Computed values

CH3CHNCH3* dissociation to CH3CNCH3* + H* over the Ru/Si-terminated CsCl-type RuSi(110) slab
functional: harmonic transition-state theory on r2SCAN+rVV10//rev-vdW-DF2
remark: the same calculation in rev-vdW-DF2 missed its lab check on barriers
200 °C forward rate constant, log10(k/s⁻¹): 8.4
300 °C forward rate constant, log10(k/s⁻¹): 9.1
400 °C forward rate constant, log10(k/s⁻¹): 9.6
log10 of the reverse rate constant in s⁻¹ at 300 °C, per site at unit coverages: 7.8
log₁₀ of the surface reaction probability per collision from the gas phase at 300 °C: 0.0

Al(acac) adsorbed on Ir(111), acac: acetylacetonate
functional: optB88-vdW//rev-vdW-DF2
remark: the same calculation in rev-vdW-DF2 missed its lab check
formation energy ΔEf with respect to solid aluminum and gaseous CH4, H2O and H2: 1.12 eV

helium–titanium neutral-atom pair in isolation, lowest electronic state found, spin-unrestricted
functional: scalar-relativistic Hartree-Fock
remark: unlike r2SCAN's
net number of unpaired electrons at 1.3 Å: 2
net number of unpaired electrons at 1.8 Å: 2
net number of unpaired electrons at 2 Å: 2
net number of unpaired electrons at 2.2 Å: 2
net number of unpaired electrons at 2.4 Å: 2

zinc-blende SiGe (F-43m), vacancy of Si next to interstitial H, an ordered alloy, charge 0, spin 1/2, about Cs symmetry
functional: r2SCAN on HSE06 geometries
total germanium spin population: 0.67 electrons
total hydrogen spin population: 0.04 electrons
total silicon spin population: 0.29 electrons

cubic germanium (Fd-3m, #227), chlorine interstitial at the 90° Shockley partial, Burgers vector 1/6⟨112⟩, line along ⟨110⟩, glide plane (111), core structure: glide set, with the double-period reconstruction, one defect per 16.1 Å of line
functional: r²SCAN
remark: this method missed its lab check in Si
binding energy to the dislocation (positive = attractive) for a mid-gap Fermi level, charge state -1 at the core and +1 in the bulk: 1.60 eV
dislocation binding energy of the defect with charge +1, positive if attractive: 1.61 eV

Sn (I41/amd), slip by [100] on (010)
functional: PBEsol on r2SCAN geometries
remark: not checked against measurements
unstable stacking fault energy γ_usf with relaxation only normal to the slip plane: 284 mJ/m²

amorphous In-Zn oxide (In:Zn = 1:3), Zn atom (bonded to 4 O; to 5 O without the defect; 3.48 Å from the defect) at interstitial H (charge +1; as a hydroxyl; nearest metals Zn at 2.3 Å, In at 2.7 Å, Zn at 2.7 Å, Zn at 2.8 Å and In at 2.8 Å)
functional: r²SCAN
remark: not checked against measurements; a learned potential made the glass; without the cell's charged background, about 0.2 eV higher per unit of positive charge; with the core hole its sign may differ
initial-state contribution to the Zn 1s binding energy shift from the average over Zn atoms in the defect-free film: -0.11 eV
initial-state contribution to the Zn 1s binding energy shift, referenced to the same atom with no defect present: 0.38 eV

an isolated pair of neutral Se and In atoms, lowest electronic state found, spin-unrestricted
functional: scalar-relativistic CCSD(T)
remark: unlike r2SCAN's
net number of unpaired electrons at 0.6 Å: 1

the reaction CH3N(C)CH2CHNC* → CH3N(C)CH2CH* + CN* on Al/Co-terminated CoAl(110)
functional: optB88-vdW//rev-vdW-DF2
remark: not checked against measurements; the program warned about an electronic state
reaction energy relative to isolated adsorbed species, without coadsorbate interactions: -0.13 eV

Mo/N-terminated β-Mo2N(001) with an adsorbed layer of CO, 1.08 nm² cell
functional: rev-vdW-DF2
remark: not checked against measurements; the surface itself rearranges; a forced packing, past saturation
integral adsorption energy per adsorbate at 16.7 nm⁻² (negative if bound): -0.79 eV

the reaction Zn(C2H5)F* → Zn(C2H5)* + F* on Mo(110)
functional: optB88-vdW//rev-vdW-DF2
remark: the same calculation in rev-vdW-DF2 missed its lab check; no saddle, as the path falls straight to the products; the top lies below the separated reactants or products
forward barrier on the proposed reaction coordinate, measured from the adsorbed reactant: -0.13 eV
top of the proposed energy profile, with the gas-phase reactant as the zero of energy: -1.97 eV

(2×2)-O/Ru(0001) (0.25 ML, hcp hollow), surface O atom (bonded to 3 Ru; level with the surface's top heavy atom; one of 4 alike)
functional: r2SCAN ΔSCF on r2SCAN+rVV10 geometries
O 1s XPS peak position on a Fermi-referenced binding-energy scale calibrated with one measured line: 530.12 eV